Calculated properties

compound & symmetry & case & functional & remark & result \\
\hline
iron cobalt palladium phosphide (FeCoPd2P2) & No. 115 & - & rSCAN & - & density of states within about 0.4 eV of the Fermi level 0.532 states/eV per atom \\
Ti2O3 & C2/m & - & DFT-LDA & - & density of states within about 0.4 eV of the Fermi level 0.470 states/eV per atom \\
Ta10MoW & P-1 & - & GGA-PBEsol & - & density of states within about 0.4 eV of the Fermi level 1.108 states/eV per atom; highest zone-centre vibration of the computed cell 208.3 cm⁻¹; energy of mixing from Ta5Mo and Ta5W in the C2/m structure 0.279 meV/atom \\
Y6In3PN2 & No. 12 & in the Sc6In3PN2 lattice & r²SCAN & - & density of states within about 0.4 eV of the Fermi level 0.391 states/eV per atom \\
KAgN2S6 & No. 160 & - & r²SCAN & - & density of states within about 0.4 eV of the Fermi level 0.352 states/eV per atom; highest zone-centre vibration of the computed cell 854.9 cm⁻¹ \\
Ti3ZnC2 MAX phase & - & - & WC & - & density of states within about 0.4 eV of the Fermi level 0.527 states/eV per atom \\
Nb2V4N3 & C2 & - & DFT-LDA & - & density of states within about 0.4 eV of the Fermi level 0.610 states/eV per atom \\
Ti2NbC2Si & P-6m2 & - & r²SCAN & - & density of states within about 0.4 eV of the Fermi level 0.367 states/eV per atom \\
Sm2Rh6BC & Fm-3m & - & PBEsol+U & doubtful: the cells may be in different spin or electronic states, so their differences needn't come from the stated change & density of states within about 0.4 eV of the Fermi level 1.342 states/eV per atom; spin polarisation near the Fermi level 63.81 %; largest spin moment on one atom 5.346 μB; energy of mixing from SmRh3C and SmRh3B in the Pm-3m structure 16.80 meV/atom \\
intermetallic Sc3Ti3Ru2Al4 & No. 139 & [100]–[001] shear strain: +6.75% & GGA-PBEsol & - & density of states within about 0.4 eV of the Fermi level 0.761 states/eV per atom; energy relative to the unstrained cell 19.39 meV/atom; shear stress 5.728 GPa \\
intermetallic Sc3RuAg2 & No. 123 & - & optB88-vdW & - & density of states within about 0.4 eV of the Fermi level 0.761 states/eV per atom \\
intermetallic LuScTi4Co6 & No. 139 & - & DFT-LDA & - & density of states within about 0.4 eV of the Fermi level 1.083 states/eV per atom; largest spin moment on one atom 0.000 μB \\